We ran r2SCAN with HSE06's shift on amorphous In₂O₃-Ga₂O₃-SnO₂-ZnO (23.8 mol% SnO₂, 17.5 mol% ZnO and 15.1 mol% Ga₂O₃, balance In₂O₃) (remark: a learned potential made the glass) and found that its refractive index at 633 nm is 2.082. We ran r2SCAN with HSE06's shift on amorphous In₀.₉₄Ga₀.₀₆O₁.₅ (remark: a learned potential made the glass) and found that its refractive index at 633 nm is 2.149. When amorphous Si₀.₅₇H₀.₂₆N₀.₁₇ (mass density 2.455 g cm⁻³) is calculated with r2SCAN with HSE06's shift (remark: a learned potential made the glass; this method failed a lab check: refractive index), the refractive index at 633 nm is 3.341. We ran r2SCAN with HSE06's shift on amorphous In₀.₆₁Al₀.₃₉O₁.₅ (remark: a learned potential made the glass) and found that its refractive index at 633 nm is 1.941.